Computed values

1. rhombohedral PbBrI in R-3m, No. 166, P = 2 GPa: rVV10 lowest zone-centre optic mode frequency (negative when imaginary) 26.52 cm^-1
2. orthorhombic BaCaGeBi in Pmmm, No. 47: PET-OMAD-S (machine-learned potential) lowest zone-centre optic mode frequency (negative when imaginary) 54.62 cm^-1
3. hexagonal Ga2PdPtTi2 in P-6m2, No. 187: DFT-PBEsol lowest zone-centre optic mode frequency (negative when imaginary) 81.35 cm^-1, basal-plane ρe-ph at 300 K 46.38 micro-ohm cm, c-axis electron-phonon resistivity at 300 K 14.55 micro-ohm cm, electron-phonon mass enhancement parameter λ 0.522, mean free path le of conduction electrons at 300 K 3.954 nm
4. cubic Li2NaP in Fm-3m, No. 225: vdW-DF-cx lowest zone-centre optic mode frequency (negative when imaginary) 196.7 cm^-1
5. CSe2 in Cmce, at 4.5 GPa: PET-OMAD-S+D3(BJ) (machine-learned potential) (remark: doubtful: it relaxed to a cell whose proportions differ from the given one's by over 8%) lowest zone-centre optic mode frequency (negative when imaginary) 59.80 cm^-1
6. trigonal Ga2Ti4CN in P-3m1, No. 164: PET-MAD-S 1.6 (machine-learned potential) lowest zone-centre optic mode frequency (negative when imaginary) 94.56 cm^-1
7. monoclinic ordered TiS0.5Se1.5 in Pm, No. 6: r2SCAN+D3(BJ) lowest zone-centre optic mode frequency (negative when imaginary) -44.58 cm^-1
8. rock-salt ScN in Fm-3m, -3% biaxial strain in the (110) plane: optB88-vdW lowest zone-centre optic mode frequency (negative when imaginary) 281.4 cm^-1
9. Sr2P2O7 in C2/m, +1.12% shear strain between [001] and [010]: DFT-r2SCAN lowest zone-centre optic mode frequency (negative when imaginary) 50.54 cm^-1, average ε∞ 2.567, polarization-averaged long-wavelength refractive index 1.602
10. trigonal TiHfO in P3m1, No. 156: MACE-MPA-0 (machine-learned potential) lowest zone-centre optic mode frequency (negative when imaginary) 114.4 cm^-1
11. tetragonal ZnCoRhV in I-4m2, No. 119, P = 20 GPa: DFT-r2SCAN lowest zone-centre optic mode frequency (negative when imaginary) 198.1 cm^-1
12. trigonal ordered LiBa0.5Ca0.5P in P-3m1, No. 164: DFT-PBEsol lowest zone-centre optic mode frequency (negative when imaginary) 81.03 cm^-1
13. RbNaMg2Sb2 in P4mm, on the lattice of RbNaMg2As2: DFT-PBEsol lowest zone-centre optic mode frequency (negative when imaginary) 74.37 cm^-1
14. Ni2CuAl in I4/mmm: DFT-HSE06 lowest zone-centre optic mode frequency (negative when imaginary) 195.6 cm^-1
15. tetragonal ordered Nb0.25Ta0.75 in P42/mmc, No. 131: PET-MAD-S 1.6 (machine-learned potential) lowest zone-centre optic mode frequency (negative when imaginary) 73.26 cm^-1
16. NaRbTeSe in P3m1: PET-OMAD-S (machine-learned potential) lowest zone-centre optic mode frequency (negative when imaginary) -33.04 cm^-1
17. tetragonal PdMoZr2 in P4/mmm, No. 123: PET-MAD-S 1.6 (machine-learned potential) lowest zone-centre optic mode frequency (negative when imaginary) 101.8 cm^-1
18. ScZrZn in P4/nmm: DFT-PBEsol lowest zone-centre optic mode frequency (negative when imaginary) 95.43 cm^-1, basal-plane ρe-ph at 300 K 43.43 micro-ohm cm, c-axis electron-phonon resistivity at 300 K 99.32 micro-ohm cm, electron-phonon mass enhancement parameter λ 0.453, mean free path le of conduction electrons at 300 K 3.459 nm
19. trigonal Al4In2P3As3 in P3m1, No. 156, -1% biaxial strain parallel to (0001): DFT-PBEsol lowest zone-centre optic mode frequency (negative when imaginary) 33.82 cm^-1
20. cubic AlAg2Ti in Fm-3m, No. 225: DFT-r2SCAN lowest zone-centre optic mode frequency (negative when imaginary) 113.8 cm^-1
21. RuRhPbO6 in P312, at 8 GPa: PET-OMat-S (machine-learned potential) lowest zone-centre optic mode frequency (negative when imaginary) 58.32 cm^-1
22. ScRh3 in Pm-3m: PET-OMAD-S (machine-learned potential) lowest zone-centre optic mode frequency (negative when imaginary) 155.4 cm^-1
23. monoclinic Ni2Pt2W in C2/m, No. 12: DFT-r2SCAN lowest zone-centre optic mode frequency (negative when imaginary) 125.0 cm^-1
24. Ba2Mg2Sb2O in P63/mmc: DFT-PBEsol lowest zone-centre optic mode frequency (negative when imaginary) 41.14 cm^-1, Tr(κL)/3 at 300 K 2.956 W/m-K, κL (⊥ c, 300 K) 3.183 W/m-K, c-axis lattice thermal conductivity at 300 K 2.503 W/m-K, isotopically pure lattice thermal conductivity κ_pure at 300 K, averaged over x, y and z 2.986 W/m-K
25. tetragonal CuPd3 in I4/mmm, No. 139: DFT-PBEsol lowest zone-centre optic mode frequency (negative when imaginary) 129.3 cm^-1
26. monoclinic WTa2O8 in Cm, No. 8, (001) in-plane biaxial strain of +2.25%, no out-of-plane cell relaxation: DFT-r2SCAN lowest zone-centre optic mode frequency (negative when imaginary) -300.5 cm^-1
27. rhombohedral ordered In0.5Al0.5P0.25Sb0.75 in R3m, No. 160: DFT-r2SCAN lowest zone-centre optic mode frequency (negative when imaginary) 33.05 cm^-1
28. trigonal VNb3TaN5 in P3m1, No. 156: DFT-PBEsol lowest zone-centre optic mode frequency (negative when imaginary) 101.6 cm^-1
29. Li2HfI6 in P-31m: DFT (LDA) lowest zone-centre optic mode frequency (negative when imaginary) 47.67 cm^-1
30. tetragonal AgFr2Cl5 in P4/mmm, No. 123: DFT-HSE06 (remark: doubtful: it relaxed to a cell whose proportions differ from the given one's by over 8%) lowest zone-centre optic mode frequency (negative when imaginary) 23.36 cm^-1
31. 2H-WSe2 in P63/mmc: PET-OMAD-S+D3(BJ) (machine-learned potential) lowest zone-centre optic mode frequency (negative when imaginary) 29.59 cm^-1
32. orthorhombic AlMnGe in Pnma, No. 62, keeping the MnAlSi lattice: PET-OMat-S (machine-learned potential) lowest zone-centre optic mode frequency (negative when imaginary) 135.8 cm^-1